First-principles data

Compound & Method & Remark & Electronic contribution to the dielectric constant & ε(0) \\
\hline
amorphous gallium-arsenic-selenium (19 at.% Ga, 36 at.% As and 45 at.% Se) & r2SCAN+rVV10 & a learned potential made the glass & 8.81 & 13.6 \\
amorphous Sn20.7Ga8.7W4O66.6 & r2SCAN+rVV10 & a learned potential made the glass & 4.03 & 13.6 \\
an amorphous solid of 20.0% Na2O, 80.0% SiO2 by moles & r2SCAN+rVV10 & a learned potential made the glass & 2.18 & 5.34 \\
amorphous Zn20.3In14.1Ga9.7O55.9 & r2SCAN+rVV10 & a learned potential made the glass & 4.18 & 13.6 \\
amorphous germanium-arsenic-tellurium-sulfur (30 at.% Ge, 7 at.% As, 28 at.% Te and 35 at.% S) & r2SCAN+rVV10 & a learned potential made the glass & 8.57 & 13.1 \\
amorphous Ta25.4La4.5O70.1 & r2SCAN+rVV10 & a learned potential made the glass & 4.21 & 20.2 \\
amorphous Hf22.5Sr12.4Ti2.6O62.5 & r2SCAN+rVV10 & a learned potential made the glass & 3.85 & 16.9 \\
amorphous Al28.6Hf9.5O61.9 & r2SCAN+rVV10 & a learned potential made the glass & 3.22 & 10.7 \\
amorphous Ga15Zn11.8Sn8.5Al5.3O59.3 & r2SCAN+rVV10 & a learned potential made the glass & 3.73 & 12.4 \\
amorphous Ti15.5Ta7.3Ge6.3Nb2.5O68.3 & r2SCAN+rVV10 & a learned potential made the glass & 4.41 & 18.5 \\
amorphous Hf28Y7.4O59.4N5.2 & r2SCAN+rVV10 & a learned potential made the glass & 4.53 & 21.8 \\
amorphous Hf24.6Al10.5O64.9 & r2SCAN+rVV10 & a learned potential made the glass & 4.01 & 18.0 \\
amorphous Sn22.3In9.9W2.1O65.7 & r2SCAN+rVV10 & a learned potential made the glass & 4.38 & 16.1 \\
amorphous Al19.7Si15K3.9O61.5 & r2SCAN+rVV10 & a learned potential made the glass & 2.37 & 6.26 \\
amorphous Ta12Zr9.3Y6.7Sc5.3O66.7 & r2SCAN+rVV10 & a learned potential made the glass & 4.41 & 21.5 \\
amorphous B22Si10.2Al5.7O62 & r2SCAN+rVV10 & a learned potential made the glass & 2.21 & 4.08 \\
amorphous Al22.6Hf6.7Si5.2Zr2.6O62.9 & r2SCAN+rVV10 & a learned potential made the glass & 3.25 & 12.4 \\
amorphous Si21.4B14.3O64.3 & r2SCAN+rVV10 & a learned potential made the glass & 2.14 & 3.62 \\
amorphous Sn15.1Ga8.5Zn8.5Al6.6O61.3 & r2SCAN+rVV10 & a learned potential made the glass & 3.81 & 13.7 \\
amorphous indium silicon magnesium zinc oxide (Si/(In+Si+Mg+Zn) = 0.3, Mg/(In+Si+Mg+Zn) = 0.14, Zn/(In+Si+Mg+Zn) = 0.14) & r2SCAN+rVV10 & a learned potential made the glass & 3.39 & 11.3 \\
amorphous germanium-tellurium-selenium (47 at.% Ge, 25 at.% Te and 28 at.% Se) & r2SCAN+rVV10 & a learned potential made the glass & 14.3 & 25.8 \\
amorphous Al68Mg23B9 oxynitride with 9% N & r2SCAN+rVV10 & a learned potential made the glass & 2.86 & 8.60 \\
amorphous In91Sn9 oxide & r2SCAN+rVV10 & a learned potential made the glass & 4.55 & 15.9 \\
amorphous aluminum tantalum hafnium oxide (Ta/(Al+Ta+Hf) = 0.35, Hf/(Al+Ta+Hf) = 0.28) & r2SCAN+rVV10 & a learned potential made the glass & 3.86 & 14.6 \\
amorphous Al30B7.1Si2.4O60.5 & r2SCAN+rVV10 & a learned potential made the glass & 2.72 & 7.50 \\
amorphous Si35.7Mg2.7O37N24.7 & r2SCAN+rVV10 & a learned potential made the glass & 2.92 & 6.04 \\
amorphous In41Si24Sn23Mg12 oxide & r2SCAN+rVV10 & a learned potential made the glass & 3.57 & 13.2 \\
amorphous Al24.8Y15.2O60 & r2SCAN+rVV10 & a learned potential made the glass & 3.25 & 13.6 \\
amorphous Hf23.3Al12O64.7 & r2SCAN+rVV10 & a learned potential made the glass & 3.91 & 16.5 \\
amorphous Si38As29Se33 & r2SCAN+rVV10 & a learned potential made the glass & 7.64 & 9.94 \\
amorphous Zr12.1Hf8.8Nb7.8Sr5.1O66.3 & r2SCAN+rVV10 & a learned potential made the glass & 4.34 & 19.4 \\
amorphous Ti24.5Ta6.3Ba2.3O66.9 & r2SCAN+rVV10 & a learned potential made the glass & 5.09 & 28.4 \\